Within DFT-r2SCAN, a Ga vacancy near the GaAs(110)/HfO2 interface (depth 3.3 Å in GaAs from interface 2, the lower (110) GaAs face in contact with HfO2, bonded to 4 As) (remark: one site in one model; the same calculation in HSE06 missed its lab check) is found to have a (-2/-3) charge transition level above the VBM of GaAs of 0.48 eV.
An O atom (neighbours Ga at 2.03 Å (which has 5 O), Ga at 2.04 Å (5 O), In at 2.18 Å (5 O), In at 2.37 Å (6 O); 2.42 Å from the defect) at interstitial H (charge -1; as H on metal; nearest metals Ga at 1.7 Å, In at 2.2 Å, In at 2.8 Å, Ga at 2.9 Å and Ga at 3.1 Å) in amorphous InGaO_x (In/Ga = 2/1) was studied in r²SCAN ΔSCF (remark: not checked against measurements; a learned potential made the glass; the structure isn't a minimum in HSE06; usually not the lowest form at this charge; without the cell's charged background, about 0.2 eV higher per unit of positive charge), where its O 1s core-level shift (CLS) from the mean O binding energy in the pristine film equals -0.10 eV.
the abstraction reaction RhF6 + SiCl3 → RhF5 + SiCl3F in the gas phase was studied in PBE0-D3(BJ)//ωB97X-D3(BJ) (remark: the same calculation in ωB97M-V missed its lab check on transition metals' reaction enthalpies), where its ΔH_r(T = 298 K) equals -435.9 kJ/mol.
an W atom inserted into amorphous Si3N4 (net charge +4, Fermi energy at midgap, cell average over ground-state sites) was studied in HSE06 on r²SCAN geometries (remark: not checked against measurements; a learned potential made the glass; the guest binds to a flaw of the glass in some cells; the glass settled further in some cells), where its dissolution energy with respect to a free W atom equals -1.58 eV.
Within ωB97M-V//r²SCAN+rVV10, the etch step (*Ge)2(*SiF)GeF + HF(g) → (*Ge)2GeF2 + *SiHF (HF breaking the Ge-Si dimer bond) on Si0.5Ge0.5(100)-(2×1) with its dimer atoms each bearing one F (A = 1.22 nm² per surface cell) (remark: r2SCAN+rVV10 missed its lab check on barriers; one random arrangement of the alloy) is found to have an activation barrier relative to the adsorbed state of 1.85 eV.
the aqueous cleavage of the Si-Si bond of SiH2-Si on an edge of a ten-atom cage cut from silicon and capped with H, as on a (100) face (a cluster model of silicon) by acid hydrolysis with H3O⁺ (3 additional explicit water molecules, 1 M etchant, direct pathway without adduct formation) was studied in LC-ωPBE-D3(BJ)/SMD//B3LYP-D4 (remark: this method missed its lab check; the change with temperature is unreliable; probably too high, as the hydronium must stay beside the bond), where its log10 of the Eyring rate constant per bond (s⁻¹) at 80 °C and 1 M etchant equals -15.6 and its log10 of the Eyring rate constant per bond (s⁻¹) at 160 °C and 1 M etchant equals -12.2.
the cleavage of Si3H8* into SiH3SiH2SiH2* and H* on the (100) face of Co/Si-terminated CoSi predosed with 3.2 Me-amd per square nanometre (1.56 nm² cell, Me-amd: N,N'-dimethylacetamidinate) was studied in optB88-vdW//rev-vdW-DF2 (remark: the same calculation in rev-vdW-DF2 missed its lab check on clean surfaces' barriers; the layer has a lower arrangement that the search missed; the clean surface's cell may differ in width; the clean surface's value is doubtful), where its ΔΔE_TS (covered − clean, each vs. gas phase) equals 2.61 eV.
Within r²SCAN+rVV10, a 2-atom Bi cluster on monolayer 1T-PtSe2 (lowest form found, unreacted with the surface) (remark: this method missed its lab check) is found to have an island binding energy per atom with respect to well-separated adatoms (> 0 if bound) of 0.83 eV, a detachment energy of one atom to an isolated adatom of 1.65 eV and a binding energy per atom relative to free atoms (positive = bound) of 1.45 eV.
F_O in amorphous Ga-Zn oxide (Ga:Zn = 1:1) (O site originally coordinated by two Ga at 1.92 and 1.96 Å and two Zn at 2.00 and 2.21 Å) was studied in HSE06 (relaxed in HSE06) (remark: a learned potential made the glass; not checked against measurements; one site in one model), where its Fermi level, counted upwards from the conduction band minimum, at which the ion takes two electrons and parts into a neutral O vacancy and a distant ion (charge +1) equals 0.39 eV.
Within DFT-r2SCAN, thallium-doped GaAs (F-43m) with a dopant concentration of 6.9×10²⁰ atoms/cm³ (3.12% of the gallium replaced) (regularly spaced neutral dopants, constrained to the pristine r2SCAN cell, no SO coupling) (remark: not checked against measurements) is found to have an impurity potential seen by electrons 0.42 eV from E_C at a crystal momentum transfer of 0.96 Å⁻¹ (rms matrix element × V_cell) of 12 eV Å³.
IrCl(CO)3(a) → IrCl(CO)2(a) + CO(a) on aluminum-precovered iridium (111) at 11.6 Al nm⁻² (lateral cell area: 1.03 nm²) was studied in optB88-vdW//rev-vdW-DF2 (remark: the same calculation in rev-vdW-DF2 missed its lab check on clean surfaces' barriers; the surface itself rearranges; an adsorbed state may be short-lived; it may split as it lands; the search may have missed a lower arrangement of the layer; the path may rise further; only an estimate, as no saddle converged; further bonds break past the saddle), where its activation barrier relative to the adsorbed reactant equals 2.05 eV.
Within RPBE//r²SCAN+rVV10, the reaction Si-H* + Mn(EtCp)2 → Si-Mn(EtCp)* + EtCpH (ligand exchange on a hydrogen-ended surface) on silicon (100)-(2×1) surface, dimer dangling bonds each saturated by one H (lateral cell area of 1.18 nm²) (remark: not checked against measurements; the path was followed in a higher electronic state) is found to have an E_des (product) of -0.21 eV.